crystal, symmetry, functional, Mg2Si–Sr2Si mixing energy (Fm-3m endmembers as reference) [meV/atom]
SrMgSi, F-43m, PET-OMat-S (machine-learned potential), -6.809